Simulation summary

Crystal & Case & Theory & Result \\
\hline
bixbyite In2O3 & In-site vanadium, charge +1, spin 1/2, on the In site with 6 O at a mean 2.19 Å, about C2 symmetry & PBEsol on HSE06 geometries & spin population summed over all In atoms 0.09 electrons; spin population summed over all O atoms 0.08 electrons; spin population summed over all V atoms 0.84 electrons \\
ZB InP & In-on-P antisite defect (InP), charge -1, spin 1/2, about Cs symmetry & HSE & spin population summed over all In atoms 0.65 electrons; spin population summed over all P atoms 0.35 electrons \\